orthorhombic Bi2GeO5 (space group Cmc2_1) by r2SCAN+rVV10 => modulus of elasticity in shear 47 GPa, elastic modulus 117 GPa
ε-FeO2H by r2SCAN+U => modulus of elasticity in shear 91 GPa, elastic modulus 226 GPa